Crystal & Case & Functional & Remark & Nuclear quadrupole coupling constant C_Q of ¹⁷O [MHz] & Asymmetry parameter of the nuclear quadrupole interaction \\
\hline
amorphous indium zinc oxide with an atomic In:Zn ratio of 5:1 & O atom (bonded to 3 In and 1 Zn; 3.67 Å from the defect) at an O vacancy holding one H (charge +1; as H on metal; the missing O was bonded to 4 In; nearest metals In at 2.0 Å, In at 2.4 Å, In at 2.4 Å, In at 2.9 Å and In at 3.4 Å) & r2SCAN & such values missed their lab check; a learned potential made the glass & 1.48 & 0.76 \\